Simulation summary

| Formula | Symmetry | Case | Method | Computed E_gap [eV] |
|---|---|---|---|---|
| Cs2 F5 K1 O1 Sn1 | I4mm | -0.8% strain applied along the [110] axis | HSE12 | 5.23 |
| Ag6 Pd2 Ru1 | Immm | constrained to the RuPd₂Pt₆ lattice | GAM | 0.00 |